Simulation summary

CrNaF₆ (Fm-3m, no. 225), calcium substitutional on sodium, 1 in 4 | DFT (r2SCAN) | spin polarisation near the Fermi level 100 % | net spin moment of the cell 5 μB | largest spin moment on one atom 1.232 μB
MnAl6Si2 (P-62m), (10-10) surface, 5.9 Å film | HSE12s (remark: doubtful) | spin polarisation near the Fermi level 2.51 %
Ag2NiO2 (R-3m), N substituting for O, 7.14% N | DFT-PBEsol (remark: doubtful) | spin polarisation near the Fermi level 13.02 % | net spin moment of the cell 1.352 μB
CdNi₄Yb (F-43m, no. 216) | DFT-PBEsol | spin polarisation near the Fermi level -19.23 % | largest spin moment on one atom 0.206 μB
Ir₂O₂F₃, film with its surfaces parallel to the (001) planes, about 11 Å thick (on the ordered crystal's own axes), with Br for the outermost F | DFT-PBEsol | spin polarisation near the Fermi level 5.77 %
CoIrSi (P4/nmm, no. 129), iron substitutional on iridium, 1 in 8 | HLE17 | spin polarisation near the Fermi level -50.80 % | largest spin moment on one atom 2.732 μB
RuPdF₆ (R-3, no. 148), chromium substitutional on ruthenium, 1 in 4 | DFT (r2SCAN) | spin polarisation near the Fermi level -30.64 % | largest spin moment on one atom 2.254 μB
Fe5Al2Si (Fmmm), In substituting for Si, 1 in 4 | DFT-PBEsol (remark: doubtful: the run may have ended in a false, metastable or unconverged electronic or spin state) | spin polarisation near the Fermi level 8.55 %
FeSi-type AlPd, vanadium substitutional on palladium, 3.12% V | MS0 | spin polarisation near the Fermi level 4.96 % | net spin moment of the cell 3.096 μB | largest spin moment on one atom 2.355 μB
Heusler Co₂MnGe, rhenium substitutional on manganese, 1 in 8 | DFT-PBEsol (remark: doubtful: the average over energy may be far from the value at the Fermi level itself, and can even change the other way) | spin polarisation near the Fermi level 42.96 %
MnMoNbTa(110) slab (P4mm, no. 99), 6.6 Å film | DFT (r2SCAN) (remark: doubtful) | spin polarisation near the Fermi level -27.66 %
VMg₂O₄ (Fd-3m, no. 227), silver substitutional on vanadium, 1 in 4 | DFT (r2SCAN) (remark: doubtful) | spin polarisation near the Fermi level 5.05 % | net spin moment of the cell 1.94 μB